Computed values

CH3NCCH2(ads) on Ni2Al3(10-11) with Al termination
functional: RPBE//rev-vdW-DF2
remark: the same calculation in rev-vdW-DF2 missed its lab check on binding energies
adsorption Gibbs free energy ΔG_ads(T, p) at T = 200 °C and p = 10 Pa, harmonic approximation: -0.85 eV
adsorption Gibbs free energy ΔG_ads(T, p) at T = 300 °C and p = 10 Pa, harmonic approximation: -0.55 eV
adsorption Gibbs free energy ΔG_ads(T, p) at T = 400 °C and p = 10 Pa, harmonic approximation: -0.25 eV